| Compound | Symmetry | Functional | Electron density of states mass [m_e] | Effective density of conduction states at 300 K [per cm³] | Distance to the next conduction band of its spin [eV] | Distance to the conduction bottom of the other spin [eV] | Hole mass [m_e] | Hole density of states mass [m_e] |
|---|---|---|---|---|---|---|---|---|
| Rb2VO3 | Cmcm | r²SCAN+U | 1.6 | 5.1e+19 | 0.26 | 0.51 | 43 | 23 |